Simulation summary

Crystal & Symmetry & Method & Intensity reflection coefficient at 450 nm [%] & Intensity reflection coefficient at 550 nm [%] & Intensity reflection coefficient at 633 nm [%] & Intensity reflection coefficient at 650 nm [%] \\
\hline
SrIr2InSn & P4/nmm & r2SCAN & 50 & 54 & 58 & 59 \\
cubic BaPbO3 & Pm-3m & r2SCAN & 15 & 15 & 15 & 15 \\
CGa2NTi4 & P-3m1 & r2SCAN & 47 & 56 & 52 & 52 \\
Bi2LaLi & P4/nmm & r²SCAN+rVV10 & 43 & 43 & 40 & 40 \\
Au4Ba3Sb2 & C2/m & r²SCAN+rVV10 & 42 & 49 & 43 & 43 \\
Ca3LaSn12 & P4/mmm & r2SCAN & 74 & 81 & 81 & 82 \\
AgLa6Pd5 & Immm & r2SCAN & 49 & 53 & 47 & 46 \\
CuPtZn & Imm2 & r2SCAN & 54 & 59 & 63 & 63 \\
C14 Laves phase Ag2K & - & r2SCAN & 63 & 61 & 56 & 55 \\
AgGa2Mg4 & Cmmm & r2SCAN & 71 & 73 & 68 & 68 \\
GeLa2Ru3 & R-3m & r2SCAN & 51 & 54 & 59 & 60 \\
La4Ni3Ru & Pmm2 & r2SCAN & 59 & 61 & 61 & 61 \\